Computed values

Compound & Space group & Method & Result \\
\hline
MnNiSi & F-43m, No. 216 & r2SCAN & V/N 13.5 A^3/atom \\
Zr2ON2 & Ibca & r2SCANh & V/N 13.0 A^3/atom \\
RbTl3PbS3 & P21/m, No. 11 & r2SCAN+rVV10 & theoretical band gap 0.98 eV \\
TlVMo3S8 & R-3m, No. 166 & r2SCAN+rVV10 & ΔHf -0.96 eV per atom \\